Crystal  Symmetry  Case  Theory  Remark  Result
Na3Ag2AuF6  C2/m  +0.8% biaxial strain in the (001) plane  r²SCANh  -  calculated band gap 3.21 eV
BiF8MgSb  No. 8  -  PET-MAD-S 1.6+D3(BJ) (machine-learned potential)  -  average volume per atom 13.9 Å^3/atom
CSnV2 MAX phase  -  -  SCAN  doubtful: it includes the strain energy of another functional's geometry  enthalpy of formation -0.39 eV/atom
orthorhombic CuGeO3  -  -  DFT (LDA)  not the ground state  largest single-site spin moment (m_max) 0.342 μB
NbOsSb  No. 216  -  HSE12  -  bulk modulus 215 GPa
Sb4SnTl2Zn  No. 121  -  DFT-PBEsol  -  lowest q = 0 optical phonon frequency ν_opt (minus sign if imaginary) 27.87 cm-1
CaPdSn  P4/nmm  -  hybrid DFT (HSE06)  -  enthalpy of formation -0.81 eV/atom
Al3AsIn2Sb4  No. 160  -  DFT (r2SCAN)  -  cell length a 4.403 Å; c-axis lattice parameter 54.15 Å; mass per unit volume 4.782 g/cc; average nearest-neighbour interatomic distance 2.669 Å